Q: What does r2SCAN ΔSCF on r2SCAN+rVV10 geometries give for a surface Ag atom (bonded to 9 Ag, and to Ti of the adsorbate; level with the adsorbate-free surface's top heavy atom; one of 2 alike) beside the adsorbed product of the step TiCl4 → TiCl3* + Cl* on pristine silver (111) substrate (coverage 0.87 per nm²) (remark: its lab check passed, but had no case like this; the product may have lower forms)?
A: The Ag 3d5/2 core-level binding energy relative to EF (calibrated against one experimental peak) is 368.19 eV, the Ag 3d5/2 relative binding energy (substrate line set to zero) is -0.13 eV, the initial-state contribution to the substrate-referenced silver 3d5/2 binding-energy shift is -0.20 eV and the Ag 3d5/2 XPS shift due to final-state effects, measured from the substrate's own peak is 0.07 eV.